When C replacing Al (C<sub>Al</sub>) in sapphire (Al<sub>2</sub>O<sub>3</sub>) (charge +1, atom: O with 3 Al at 1.76 to 1.87 Å, 2.8 Å from the defect) is calculated with PBEsol ΔSCF on r2SCAN geometries (remark: such values missed their lab check), the O 1s core-level shift (CLS) referenced to the ideal bulk crystal is -0.70 eV.
We ran HSE06 on r2SCAN geometries on an O atom (bonded to 3 In; 3.86 Å from the defect) at interstitial H (charge -1; as a hydroxyl; nearest metals In at 2.7 Å, In at 2.7 Å, In at 2.7 Å, Ga at 2.8 Å and In at 3.2 Å) in amorphous indium-gallium oxide (3:1 In:Ga) (remark: such values missed their lab check; a learned potential made the glass; metals trap two of the electrons, and in HSE06 such forms are almost never as stable as charge +1; includes a lasting rearrangement of the glass) and found that its C_Q(¹⁷O) is 3.89 MHz.
We ran r2SCAN meta-GGA on an O–Ge defect pair (O<sub>i</sub>–Ge<sub>Ga</sub>) in beta-Ga<sub>2</sub>O<sub>3</sub> (charge state +1, Ga site with 6 O neighbours at 1.94–2.08 Å and O site with 3 Ga neighbours at 1.84–1.94 Å) (remark: such values missed their lab check) and found that its defect-induced change in the 1s binding energy of one oxygen atom 0.9 Å from the center of the defect (initial-state model, relative to the perfect crystal) is 1.81 eV, its O 1s BE shift vs. the defect-free crystal in the initial-state approximation (single atom 2.0 Å from the defect centre, 3rd highest in value of 3 environments at this distance) is 0.56 eV, its initial-state O 1s core-level binding energy shift relative to the pristine crystal for an atom 2.0 Å from the defect center (2nd highest value among 3 inequivalent site types at that distance) is 0.73 eV, its initial-state O 1s BE shift vs. pristine bulk (one atom at 2.0 Å from the defect center, highest-valued of 3 distinct environments there) is 2.34 eV, its defect-induced change in the 1s binding energy of one oxygen atom 2.2 Å from the center of the defect (initial-state model, relative to the perfect crystal) is 0.94 eV and its defect-induced change in the 1s binding energy of one oxygen atom 2.3 Å from the center of the defect (initial-state model, relative to the perfect crystal) is 1.00 eV.
We ran r2SCAN + SOC on Co<sub>2</sub>ZrSi<sub>2</sub> in I4/mmm (remark: not checked against measurements) and found that its ballistic conductance per unit area across the (001) plane is 0.732 ×10¹⁵ S/m², its ballistic conductance per unit area across the (100) plane is 0.494 ×10¹⁵ S/m², its ballistic conductance per unit area across the (110) plane is 0.477 ×10¹⁵ S/m², its ballistic conductance per unit area across the (101) plane is 0.532 ×10¹⁵ S/m², its ballistic conductance per unit area across the (111) plane is 0.506 ×10¹⁵ S/m² and its mean ballistic G/A, averaged over all planes is 0.582 ×10¹⁵ S/m².
We ran r2SCAN meta-GGA on Ag diffusion by exchange with a vacancy in MoSi<sub>2</sub> in I4/mmm (substituting for Mo, as a complex with a vacant Mo site) and found that its Bader charge on Ag in the most stable configuration is -0.26 e, its Ag magnetic moment in the lowest-energy configuration is 0.0 Bohr magnetons, its relaxation volume in the lowest-energy state is 2.5 Å³, its minimum Ag-Si distance in the ground state is 2.65 Å and its minimum Ag-Mo distance in the ground state is 3.21 Å.
When an N atom (in BCl2H5HfN3; bonded to 2 H and Hf) of the adsorbed product of the step Hf-N-H* + BCl3 → Hf-N-BCl2* + HCl (earlier: HfCl4 binds at N-H and loses Cl as HCl, then NH3 replaces the grafted group's Cl with NH2, releasing HCl (three times)) on NH<sub>2</sub>/NH-terminated β-Si<sub>3</sub>N<sub>4</sub>(0001) with 6.0 NH<sub>2</sub> nm⁻² and 6.0 NH nm⁻² (coverage = 0.67/nm2) is calculated with PBEsol ΔSCF on r2SCAN+rVV10 geometries (remark: its lab check passed, but had no case like this; the product may have lower forms), the N 1s XPS peak position on a binding-energy scale zeroed at the adsorbate-free surface's vacuum level and calibrated with one measured line is 400.92 eV and the E<sub>B</sub>(N 1s) − E<sub>B</sub>(substrate N 1s) is 0.37 eV.
When the gas-phase dissociative electron attachment e⁻ + RuCp(allyl)(CO) → Ru(allyl)(CO)⁻ + Cp is calculated with r2SCAN-D4//ωB97X-D3(BJ) (remark: not checked against measurements; a ground state's spin is unsure), the thermodynamic threshold energy at 0 K is 3.08 eV.
When gaseous ReF6 is calculated with PBE0-D3(BJ) (remark: spin-orbit coupling is treated only roughly), the coordination bond length Re-F, central atom to ligand is 1.828 Å, the IAO net atomic charge on the central rhenium atom is 2.47 e and the Bader partial charge on the Re centre is 3.33 e.
We ran rev-vdW-DF2 on HCN(ads) → CH(ads) + N(ads) on HfN(100) (Hf/N termination) (remark: this method missed its lab check; the program warned about an electronic state; a much lower path may exist) and found that its activation energy from the adsorbed reactant is 2.50 eV and its apparent activation energy relative to the gas-phase reactant is 0.69 eV.
We ran r2SCAN meta-GGA on dissolved Mn in TiC in Fm-3m (rich limits set by the pure elements or spontaneous vacancies, ignoring other compounds) (remark: this method missed its lab check; this route is in doubt) and found that its equilibrium E<sub>a</sub> for C-vacancy-assisted diffusion from the ground-state site, Ti-rich is 5.18 eV and its activation energy for C-vacancy-mediated diffusion at equilibrium under C-rich conditions, referenced to the most stable site is 7.57 eV.
When the reaction OH* + aniline → NHPh* + H2O on amorphous SiO<sub>2</sub> with 4.1 OH per 100 Å² of surface (1.45 nm² periodic slab model) is calculated with rev-vdW-DF2//r2SCAN+rVV10 (remark: not checked against measurements; one patch of a glass that a learned potential made; the slab has a lower form), the reaction energy to the fully separated products, referenced to the separated reactants is 0.47 eV.
When the reaction pyridine → C5H4N* + H* (by C-H scission) on clean W(110) (1.13 nm² periodic slab model) is calculated with r2SCAN+rVV10 (remark: this method missed its lab check on barriers), the activation barrier relative to the adsorbed state is 0.79 eV and the transition-state level, with the zero of energy at the separated reactants is -2.56 eV.